Calculated properties

- atomic O adsorbed on Rh(111) precovered with 1.3 hfac per nm², 1.57 nm² cell, hfac: hexafluoroacetylacetonate: RPBE//rev-vdW-DF2 (remark: the same calculation in rev-vdW-DF2 missed its lab check on clean surfaces) formation energy referenced to gas-phase H2O and H2 0.71 eV
- CH2OH on C2H5/Ru(0001) at a precoverage of 5.9 C2H5/nm², lateral cell area: 1.02 nm²: rev-vdW-DF2 (remark: this method missed its lab check on clean surfaces) E_form (ref. CH4(g), H2O(g), H2(g)) 1.65 eV, ΔΔE_ads vs. clean surface (positive = weaker binding) 0.87 eV
- HCOO adsorbed on Mo(110) precovered with 2.7 N(CH3)2 per nm², 1.12 nm² cell: optB88-vdW//rev-vdW-DF2 (remark: the same calculation in rev-vdW-DF2 missed its lab check on clean surfaces) E_form (ref. H2O(g), CH4(g), H2(g)) -0.39 eV, ΔΔE_ads vs. clean surface (positive = weaker binding) -0.13 eV
- atomic N adsorbed on Ir(111) precovered with 1.9 (Cp) per nm², 1.61 nm² cell: rev-vdW-DF2 (remark: this method missed its lab check on clean surfaces; the layer has a lower arrangement that the search missed) formation energy referenced to gas-phase NH3 and H2 0.56 eV
- Sn_Ga near the a-HfO2/a-InGa3Zn2O8 interface, 0.4 Å into the amorphous InGa3Zn2O8 from interface 2, at a site bonded to 4 O, Fermi level at the VBM of amorphous InGa3Zn2O8, against grey Sn and α-Ga: hybrid DFT (HSE06) (remark: one site in one model; not converged with the cell's size; a hybrid's energy for a metal is a doubtful reference; not checked against measurements) defect formation energy in charge state -1 5.62 eV
- O vacancy close to the GaN(1-100)/SiO2 interface, a-SiO2, distance to interface 1: 1.5 Å, site coordination: 2 Si, E_F = E_VBM(GaN), reference: O2 molecule: HISS (remark: one site in one model; not checked against measurements) defect formation energy in charge state 0 5.48 eV
- SiHI2 on Si-terminated Mo3Si(110) with 3.7 preadsorbed N(CH3)2 per nm², lateral cell area: 1.35 nm²: RPBE//rev-vdW-DF2 (remark: the same calculation in rev-vdW-DF2 missed its lab check on clean surfaces; the layer rearranges into a higher form than its reference, and a lower one may exist; the search may have missed a lower arrangement of the layer) E_form (ref. HI(g), SiH4(g), H2(g)) -0.87 eV
- W vacancy (V_W) close to the interface between amorphous HfO2 and the underlying monolayer WS2, 3.1 Å into the monolayer WS2 from interface 2, at a site bonded to 6 S, Fermi level at the VBM of monolayer WS2, against bcc W: r2SCAN+rVV10 (remark: one site in one model; the carrier is trapped on other atoms nearby; not checked against measurements) defect formation energy in charge state -1 7.41 eV, defect formation energy in charge state -2 8.47 eV, defect formation energy in charge state -3 10.04 eV
- NH2 adsorbed on Ru/Si-terminated CsCl-type RuSi(110) precovered with 10.3 Si per nm², 0.97 nm² cell: optB88-vdW//rev-vdW-DF2 (remark: the same calculation in rev-vdW-DF2 missed its lab check on clean surfaces) formation energy referenced to gas-phase NH3 and H2 -0.71 eV, ΔΔE_ads vs. clean surface (positive = weaker binding) -0.36 eV
- CH2CN_ad on the CoAl(110) facet terminated by both Al and Co in the presence of 14.3 preadsorbed aluminum atoms per nm², lateral cell area: 0.91 nm²: rev-vdW-DF2 (remark: this method missed its lab check on clean surfaces) E_form (ref. CH4(g), NH3(g), H2(g)) 2.14 eV, ΔΔE_ads vs. clean surface (positive = weaker binding) -0.23 eV
- a Si vacancy near the interface of HfO2/SiO2 on Si(001), 4.4 Å into the Si from interface 1, the upper (001) face of Si against SiO2, at a site bonded to 4 Si, Fermi level at the VBM of Si, against Si: HISS (remark: one site in one model; a nearby site is lower; a lower state of another sort isn't counted; not checked against measurements) defect formation energy in charge state +1 4.26 eV, defect formation energy in charge state -1 5.39 eV
- Si vacancy near the SiO2/4H-SiC(1-100) interface, 1.0 Å into the 4H-SiC from interface 1, at a site bonded to 3 C + 1 O, Fermi level at the VBM of 4H-SiC, against Si: HISS (remark: one site in one model; includes a wider rearrangement of the stack; its rebonding leaves an atom further out short of a bond; not checked against measurements) defect formation energy in charge state -4 20.96 eV
- SiH2CH3_ad on the NiSi(111) facet terminated by both Ni and Si and already bearing CO at a surface density of 8.6 nm⁻², lateral cell area: 1.16 nm²: rev-vdW-DF2 (remark: this method missed its lab check on clean surfaces; the surface itself rearranges; the layer rearranges into a higher form than its reference, and a lower one may exist) E_form (ref. CH4(g), SiH4(g), H2(g)) 0.01 eV, ΔΔE_ads vs. clean surface (positive = weaker binding) 0.73 eV
- amorphous InGaZnO4 with one O atom replaced by F, at an O site with original bond lengths of 1.84 and 1.88 Å (Ga–O) and 2.03 Å (Zn–O), E_F at the CBM, relative to ½F2 and ½O2: hybrid DFT (HSE06) (remark: a learned potential made the glass; not checked against measurements; one site in one model; includes a lasting rearrangement of the glass) formation energy in charge state +1 -0.74 eV
- Al/Cu-terminated η2-CuAl(001) (axes b < c < a) with adsorbed cyclo[CCHCHCHCH]: optB88-vdW//rev-vdW-DF2 (remark: the same calculation in rev-vdW-DF2 missed its lab check) formation energy referenced to gas-phase CH4 and H2 4.94 eV
- O vacancy near the interface of SiO2 deposited on the polar faces of Al0.25Ga0.75N, 5.6 Å into the amorphous SiO2 from interface 1, the metal face, (0001), of Al0.25Ga0.75N against SiO2, at a site bonded to 2 Si, Fermi level at the VBM of Al0.25Ga0.75N, against O2 molecules: DFT (r2SCAN) (remark: one site in one model; not converged with the cell's size; not checked against measurements) defect formation energy in charge state +2 1.96 eV, defect formation energy in charge state +1 4.13 eV
- SiI2CH3 adsorbate on a Mo/Si-terminated (110) slab of tetragonal MoSi2: r2SCAN+rVV10//rev-vdW-DF2 (remark: the same calculation in rev-vdW-DF2 missed its lab check) formation energy referenced to gas-phase CH4, SiH4, HI and H2 -3.76 eV
- H interstitial near the o-Hf0.5Zr0.5O2(100)/a-Al2O3 interface, 0.2 Å into the orthorhombic Hf0.5Zr0.5O2 from interface 2, bonded to 1 O at charge +1, bonded to 1 Al at charge -1, Fermi level at the VBM of orthorhombic Hf0.5Zr0.5O2, against H2 molecules: DFT (r2SCAN) (remark: one site in one model; not checked against measurements) defect formation energy in charge state +1 -2.11 eV
- Al_Zn near the a-Al2O3/a-InGaZn4O7 interface, 0.0 Å into the amorphous Al2O3 from interface 2, at a site bonded to 3 O, Fermi level at the VBM of amorphous InGaZn4O7, against fcc Al and hcp Zn: HISS (remark: one site in one model; a hybrid's energy for a metal is a doubtful reference; not checked against measurements) defect formation energy in charge state +1 -5.47 eV
- Ga on Al's site near the interface of Al2O3 on cation-terminated In0.5Ga0.5As(001), 1.6 Å into the amorphous Al2O3 from interface 2, the lower cation-terminated (001) face of In0.5Ga0.5As against Al2O3, at a site bonded to 4 O, Fermi level at the VBM of In0.5Ga0.5As, against α-Ga and fcc Al: DFT (r2SCAN) (remark: one site in one model; includes a wider rearrangement of the stack; not checked against measurements) defect formation energy in charge state 0 2.43 eV
- an O vacancy near the interface of SiO2 on Si3N4 (model 2), 5.4 Å into the amorphous SiO2 from interface 1, at a site bonded to 2 Si, Fermi level at the VBM of amorphous Si3N4, against O2 molecules: DFT (r2SCAN) (remark: one site in one model; its rebonding leaves an atom further out short of a bond; not checked against measurements) defect formation energy in charge state +2 6.04 eV
- interstitial H near the interface of HfO2 on Si(001), 7.9 Å into the Si from interface 2, the lower (001) face of Si against HfO2, bonded to 2 Si at charge +1, bonded to 1 Si at charge -1, Fermi level at the VBM of Si, against H2 molecules: HISS (remark: one site in one model; not checked against measurements) defect formation energy in charge state +1 0.65 eV, defect formation energy in charge state 0 1.79 eV
- adsorbed CH3CH2CHC on θ-CuAl2(101) with mixed Al/Cu termination: RPBE//rev-vdW-DF2 (remark: the same calculation in rev-vdW-DF2 missed its lab check) formation energy referenced to gas-phase CH4 and H2 4.85 eV
- Ni(CH2CHCH2) on the Al-terminated (100) surface of NiAl: rev-vdW-DF2 (remark: this method missed its lab check) reaction energy of formation from solid nickel, gaseous CH4 and gaseous H2 1.16 eV